First-principles data

r2SCAN on HSE06 geometries gives a Na(Al) center in wurtzite aluminum nitride (space group P6_3mc, No. 186) (charge -1, spin 1/2, about Cs symmetry, nucleus: Na with 4 N at 2.17 to 2.22 Å, part of the defect, 2.22 Å from the atom with the most spin) (remark: the isotropic part lacks core polarization) an a_iso(²³Na) of -19.1 MHz and an anisotropic ²³Na hyperfine constant b (A∥ = a + 2b) of 12.5 MHz. DD-PBE0 on HSE06 geometries gives Cu on Zn's site next to Na on Zn's site in wurtzite ZnO (space group P63mc) (charge -1, spin 1/2, about Cs symmetry, nucleus: Na with 4 O at 2.18 to 2.22 Å, part of the defect, 3.11 Å from the atom with the most spin) (remark: the isotropic part lacks core polarization) an a_iso(²³Na) of -0.55 MHz and an anisotropic ²³Na hyperfine constant b (A∥ = a + 2b) of 0.52 MHz. r2SCAN on HSE06 geometries gives a Na(C) center in cubic diamond (carbon) (charge -1, spin 1, about C2v symmetry, nucleus: Na with 12 C at 1.87 to 2.57 Å, part of the defect, 1.87 Å from the atom with the most spin) (remark: the isotropic part lacks core polarization) an a_iso(²³Na) of -13.2 MHz and an anisotropic ²³Na hyperfine constant b (A∥ = a + 2b) of -17.2 MHz. r2SCAN on HSE06 geometries gives the Na(Mg)-V(O) associate in B1 magnesia (charge 0, spin 1/2, about C4v symmetry, nucleus: Na with 5 O at 2.21 to 2.22 Å, part of the defect, 4.27 Å from the atom with the most spin) (remark: the isotropic part lacks core polarization) an a_iso(²³Na) of 37.0 MHz and an anisotropic ²³Na hyperfine constant b (A∥ = a + 2b) of 7.06 MHz.